DFT results

Formula & Case & Functional & Remark & Segregation energy from layer 9 to layer 6, negative if favorable [eV] & ΔE_seg(9→1), site H lost to the gas phase as ½ H2, negative = favourable [eV] \\
\hline
hydrogen-terminated Ge(001)-2×1 surface & neutral In atom on Ge's site, surface cell area 1.28 nm² & HSE06-D3(BJ)//r2SCAN+rVV10 & r2SCAN+rVV10 missed its lab check & 0.00 & -0.33 \\